First-principles data

titanium silicocarbide [No. 194], bismuth substitutional on titanium, most stable of the symmetry-inequivalent sites by r2SCAN meta-GGA -> QTAIM atomic charge q(Bi) 0.70 e, atomic magnetic moment of bismuth 0 μB, relaxation volume 12.8 Å^3, d_min(Bi-C) 2.52 Å, d_min(Bi-Si) 2.89 Å, d_min(Bi-Ti) 3.16 Å
N2TaTi [No. 141], bismuth substitutional on tantalum, atomically ordered alloy by r2SCAN meta-GGA -> QTAIM atomic charge q(Bi) 1.69 e, atomic magnetic moment of bismuth 0 μB, relaxation volume 13.0 Å^3, d_min(Bi-N) 2.30 Å
Os [P63/mmc], Bi migration by the vacancy mechanism, on Os's site, paired with a vacancy of Os by r2SCAN meta-GGA -> QB(Bi, TS) from Bader charge analysis 0.62 e, Bi magnetic moment at the saddle point 0 μB, transition-state relaxation volume 7.1 Å^3, shortest Bi–Os separation in the transition-state geometry 2.71 Å
single interstitial Bi atom in a-TiB2, geometry-optimized from the largest cavities, site average by r2SCAN meta-GGA (remark: a learned potential made the glass) -> electrons lost by Bi at the lowest-barrier hop's transition state (Bader analysis) 0.07 e, Bader volume of Bi at the transition state of the easiest hop 21.9 Å^3, on-site magnetic moment of bismuth at the saddle point of the lowest-activation-energy hop 0 μB, shortest interatomic distance to Bi at the saddle point of the minimum-barrier jump 2.28 Å